Computed values

Within DFT-LDA, Al<sub>2</sub>Hf<sub>5</sub>N<sub>3</sub> [R-3m] (compare: mixture) is found to have a calculated Kohn–Sham gap in the local-density approximation (LDA) of 0.00 eV.
Within DFT-LDA, Pd<sub>5</sub>Sn<sub>2</sub> [Ibam] (compare: mixture) is found to have a calculated Kohn–Sham gap in the local-density approximation (LDA) of 0.00 eV.
HfTe<sub>3</sub> [P2<sub>1</sub>/m] (compare: mixture) was studied in DFT-LDA, where its calculated Kohn–Sham gap in the local-density approximation (LDA) equals 0.00 eV.
Sr<sub>2</sub>Ag<sub>2</sub>Sn [C2/c] (compare: mixture) was studied in DFT-LDA, where its calculated Kohn–Sham gap in the local-density approximation (LDA) equals 0.00 eV.